{"formula": "C12H16Cl2CuN4O4", "sg": "P21/c, No. 14", "xc": "r2SCAN+rVV10", "⟨V_Bader⟩(N) [Å3]": 14.5, "⟨V_Bader⟩(H) [Å3]": 4.1, "⟨V_Bader⟩(Cu) [Å3]": 9.4, "⟨V_Bader⟩(C) [Å3]": 9.6, "⟨V_Bader⟩(O) [Å3]": 17.4, "⟨V_Bader⟩(Cl) [Å3]": 33.0}
{"formula": "RbNaFe2I8", "sg": "P-3, No. 147", "xc": "r2SCAN+U+rVV10", "⟨V_Bader⟩(Rb) [Å3]": 34.5, "⟨V_Bader⟩(Na) [Å3]": 9.9, "⟨V_Bader⟩(Fe) [Å3]": 14.2, "⟨V_Bader⟩(I) [Å3]": 51.4}
{"formula": "Gd2NCl3", "sg": "Pbcn", "xc": "r²SCAN", "⟨V_Bader⟩(Gd) [Å3]": 16.6, "⟨V_Bader⟩(N) [Å3]": 16.2, "⟨V_Bader⟩(Cl) [Å3]": 28.6}
{"formula": "Sc4Rh2In5", "sg": "P2/m", "xc": "r²SCAN", "⟨V_Bader⟩(Sc) [Å3]": 11.9, "⟨V_Bader⟩(Rh) [Å3]": 23.3, "⟨V_Bader⟩(In) [Å3]": 27.6}